DFT results

With HSE06 on r2SCAN geometries, we obtain for an O atom (bonded to 1 In and 2 Ga; to 2 In and 1 Ga without the defect; 2.82 Å from the defect) at interstitial H (charge -1; as a hydroxyl; nearest metals Ga at 2.3 Å, Ga at 2.4 Å, In at 2.7 Å, In at 2.8 Å and In at 3.0 Å) in amorphous In-Ga-Zn oxide (In:Ga:Zn = 2:3:1) (remark: such values missed their lab check; a learned potential made the glass; metals trap two of the electrons, and in HSE06 such forms are almost never as stable as charge +1; includes a lasting rearrangement of the glass) a ¹⁷O quadrupolar coupling constant C_Q of 5.36 MHz.
Calculations on an O atom (bonded to 2 In and 1 Ga; to 3 In and 1 Ga without the defect; 2.94 Å from the defect) at interstitial H (charge -1; as a hydroxyl; nearest metals Ga at 2.3 Å, Ga at 2.6 Å, In at 2.6 Å, Ga at 2.7 Å and In at 2.7 Å) in non-crystalline In-Ga oxide of metal composition In:Ga = 1:1 with HSE06 on r2SCAN geometries (remark: such values missed their lab check; a learned potential made the glass; metals trap two of the electrons, and in HSE06 such forms are almost never as stable as charge +1; includes a lasting rearrangement of the glass) yield a ¹⁷O quadrupolar coupling constant C_Q of 4.15 MHz.
With HSE06 on r2SCAN geometries, we obtain for an O atom (bonded to 3 In at 2.05 to 2.15 Å) (the lower in coupling of 2 such) in am-In2O3 (defect-free, melt-quenched sample 7) (remark: such values missed their lab check; a learned potential made the glass) a ¹⁷O quadrupolar coupling constant C_Q of 5.29 MHz.
Calculations on an O atom (bonded to 2 In and 1 Zn; to 2 In and 2 Zn without the defect; 3.10 Å from the defect) at interstitial H (charge +1; as a hydroxyl; nearest metals Zn at 2.5 Å, Zn at 2.5 Å, Zn at 2.6 Å, In at 2.7 Å and In at 3.2 Å) in amorphous oxide with a metal composition of In:Ga:Zn = 2:1:3 with r²SCAN (remark: such values missed their lab check; a learned potential made the glass; includes a lasting rearrangement of the glass) yield a ¹⁷O quadrupolar coupling constant C_Q of -3.88 MHz and a quadrupolar asymmetry of 0.89.